strontium copper fluoride Sr2Cu5F14 [#15]
functional: DFT-r2SCAN
bulk modulus B: 68 GPa

C11H15N3O3 [#4]
functional: r2SCAN+rVV10
energy separation between the two highest valence bands: 0.00 eV

lithium magnesium fluoride LiMgF3 [#161]
functional: DFT-r2SCAN
dNN(Li–F): 1.92 Å
dNN(Mg–F): 1.96 Å

MgCu2Au6 intermetallic [#12]
functional: DFT-r2SCAN
average volume per atom: 16 Å³/atom

K2Te2O5 [#14]
functional: r2SCAN+SOC
magnitude of the valence-band spin splitting: 0.00 meV
α (VB spin splitting): 0.00 eV Å
spin splitting of the conduction band: 0.00 meV
CB spin-splitting coefficient α: 0.00 eV Å

V2Ni intermetallic [#69]
functional: DFT-r2SCAN
vanadium 3d occupation number per atom: 4.0
occupied V 3d band centre relative to EF: -1.66 eV
nickel 3d occupation number per atom: 8.8
occupied Ni 3d band centre relative to EF: -2.28 eV

Sc2Ir5P2 [P4/mmm]
functional: DFT-r2SCAN
closest P–P contact distance: 2.21 Å
dNN(Ir–P): 2.29 Å
closest Ir–Ir contact distance: 2.83 Å
dNN(Sc–Ir): 2.83 Å

CeNiNpO6 [P-31c]
functional: r2SCAN+U
magnitude of e²qQ/h at the O site: 2.23 MHz
highest ν_NQR(O): 0.668 MHz